DFT results

## amorphous Si$_{32.1}$Al$_9$O$_{21.2}$N$_{37.7}$
r2SCAN+rVV10 results
remark: a learned potential made the glass
ion-clamped dielectric constant: 3.49
ε$_s$: 7.69

## amorphous Ta$_{19.6}$Zr$_8$Al$_{3.1}$O$_{69.4}$
r2SCAN+rVV10 results
remark: a learned potential made the glass
ion-clamped dielectric constant: 4.32
ε$_s$: 19.6

## amorphous In61Ga39 oxide
r2SCAN+rVV10 results
remark: a learned potential made the glass
ion-clamped dielectric constant: 4.20
ε$_s$: 16.0

## amorphous Al$_{21.8}$Ge$_{15.2}$O$_{63}$
r2SCAN+rVV10 results
remark: a learned potential made the glass
ion-clamped dielectric constant: 2.95
ε$_s$: 8.87

## amorphous Y$_2$Hf$_2$O$_7$
r2SCAN+rVV10 results
remark: a learned potential made the glass
ion-clamped dielectric constant: 4.10
ε$_s$: 20.0

## amorphous Al$_{24}$Mg$_{21.3}$O$_{49.8}$N$_{4.9}$
r2SCAN+rVV10 results
remark: a learned potential made the glass
ion-clamped dielectric constant: 2.92
ε$_s$: 9.17

## amorphous Sn65In26Al9 oxide
r2SCAN+rVV10 results
remark: a learned potential made the glass
ion-clamped dielectric constant: 4.24
ε$_s$: 14.8

## glassy 89SiO2-11TiO2 (mol%)
r2SCAN+rVV10 results
remark: a learned potential made the glass
ion-clamped dielectric constant: 2.36
ε$_s$: 4.47